Computed values

We ran r²SCAN on a neutral As-on-Te antisite in a sheet of TeAsCl (36-atom cell) (remark: doubtful) and found that its WF is 6.97 eV.

When La3Ag2 in Fmmm is calculated with r²SCAN, the lattice parameter along the a axis is 5.417 Å, the b-axis length is 5.421 Å, the c-axis lattice parameter is 20.14 Å, the density is 7.102 g/cm^3, the mean nearest-neighbour (NN) spacing is 3.283 Å and the mean interatomic distance between silver and its 8 nearest neighbouring atoms is 3.295 Å.

When the Sr₂SbSnP(010) surface in P2₁/m, no. 11 (13.2 Å film) is calculated with GGA-PBEsol, the ionization energy is 3.91 eV.

We ran HSE on the YPd₃Au₄(010) surface in Immm, no. 71 (10.3 Å film) and found that its WF is 4.32 eV.

We ran PET-OMat-S (machine-learned potential) on the (100) surface of CaZrV2O8 in I-4m2 (7.0 Å film) and found that its specific surface energy is 0.37 J/m².

We ran MACE-MPA-0 (machine-learned potential) on W₄Mn₅Cr₃Ge₂Si₂ in Fmm2, no. 42 and found that its cell volume per atom is 12.8 Å^3/atom.

When a freestanding sheet of Cu₂CrS₄ in I4̄2m, no. 121 (1 layer) is calculated with rVV10, the E_form is -0.39 eV/atom.

When Ni4CuAuAl10 in C2 is calculated with r²SCAN, the density is 5.866 g/cm^3, the mean nearest-neighbour (NN) spacing is 2.530 Å, the lattice parameter along the a axis is 9.196 Å, the b-axis length is 10.48 Å, the c-axis lattice parameter is 5.577 Å and the angle between the a and c axes of the conventional cell is 126.3 deg.